First-principles data

According to PBE+D3(BJ), Sn4SSe7 [P3m1, no. 156] has a volume of 24.0 Å³ per atom.
According to DFT-PBEsol, FeRhNiAl [Pmmm, no. 47] has a magnetic moment of 0.93 μB per atom.
According to LAK, WC [Cmcm, no. 63] (on the lattice of WB) has a density of states within about 0.2 eV of the Fermi level of 0.371 states/eV per atom and a mean Fermi velocity of 7.079 10⁵ m/s.
At the PET-OMat-S (machine-learned potential) level, NaNiSe2 [C2/c, no. 15] (remark: doubtful: it relaxed to a cell whose proportions differ from the given one's by over 8%) shows a formation energy of -0.49 eV per atom.
According to r²SCAN+D4, CdMg4S3Se2 [R3m] has a hole mass (harmonic mean over directions) of 0.668 m_e.
According to PBEsol+D3(BJ), In2GaTe2Se [Immm] (+3% uniaxial strain along [010], other dimensions held) has a density of states within about 0.2 eV of the Fermi level of 0.370 states/eV per atom.
According to PBE+U, LiCaCrF6 [P-31c, no. 163] has a largest spin moment on one atom of 2.910 μB.
At the MACE-MPA-0 (machine-learned potential) level, a freestanding sheet of WHfTe4 (+0.5% biaxial strain in its plane) (remark: without LO-TO splitting) shows a highest zone-center phonon of 202 cm⁻¹.
According to DFT-PBE, a freestanding sheet of Ge2SSe (+2% biaxial strain in its plane) (remark: doubtful: it relaxed to a cell whose proportions differ from the given one's by over 8%) has a lowest optical phonon at the zone centre (negative if imaginary) of 75.81 cm⁻¹.
According to DFT (LDA), Na3AgO [Pm-3m, no. 221] (-1.6% biaxial strain in the (001) plane) has an energy relative to the unstrained cell of 2.689 meV/atom and a mean in-plane stress, positive in tension of -1.439 GPa.
According to optB86b-vdW+U, ZnCr2O4 [Fd-3m] (+2.4% biaxial strain in the (001) plane, other dimensions held) (remark: not the ground state) has a magnetic moment of 0.86 μB per atom.
At the GLLB-SC level, ScInYGaN4 [P2/m, no. 10] (+1.6% uniaxial strain along [100], other dimensions held) shows an electron effective mass of 0.12 electron masses.